Calculated properties

DFT (PBEsol) run on Na2H(OH) [Cm] finished: density = 1.77 g/cm³